Simulation summary

[rev-vdW-DF2] Ru(10-11) with H at the transition state for inward diffusion, most weakly bound H adatom at a coverage of 15.1 atoms/nm² (10 per cell), the rest remaining adsorbed, between its most stable surface site and its most stable subsurface site within 2.15 Å of the surface (remark: the saddle leads to a state with another adatom moved): largest displacement of a host atom (in the cell, from all its H atoms together) = 0.19 Å, strain energy of the host lattice (in the cell, from all its H atoms together) = 0.46 eV
[rev-vdW-DF2] atomic S on the N-terminated ε-TaN(10-11) surface, most favorable site, 1.2 S atoms nm⁻²: largest displacement of a host atom = 0.11 Å, strain energy of the host lattice = 0.19 eV
[rev-vdW-DF2] O adsorbed on Sc-terminated ScSi(010), axes c < a < b, the most weakly bound atom of an adsorbed layer of 5.2 O atoms/nm² (3 per cell), with the others left on the surface, most stable site: largest displacement of a host atom (in the cell, from all its O atoms together) = 0.67 Å, strain energy of the host lattice (in the cell, from all its O atoms together) = 2.24 eV
[rev-vdW-DF2] transition state for diffusion of N into the Si-terminated C49-TiSi2(021) surface, axes a < c < b, the most weakly bound atom of an adsorbed layer of 9.8 N atoms/nm² (8 per cell), with the others left on the surface, between its most stable site on the surface and that up to 2.37 Å deep (remark: the real surface would probably be partly covered by its own adatoms; the layer reconstructs the surface, and other reconstructions may be lower; the highest saddle may be that of a move along the surface): largest displacement of a host atom (in the cell, from all its N atoms together) = 0.92 Å, strain energy of the host lattice (in the cell, from all its N atoms together) = 4.02 eV
[rev-vdW-DF2] transition state for diffusion of F into the Si-terminated hexagonal MoSi2(10-11) surface, most weakly bound F adatom at a coverage of 9.8 atoms/nm² (7 per cell), the rest remaining adsorbed, between its most stable surface site and its most stable subsurface site within 2.15 Å of the surface (remark: a whole plane shifted sideways, so it may depend on the slab's size; the saddle leads to a state with another adatom moved): largest displacement of a host atom (in the cell, from all its F atoms together) = 1.49 Å, strain energy of the host lattice (in the cell, from all its F atoms together) = 4.46 eV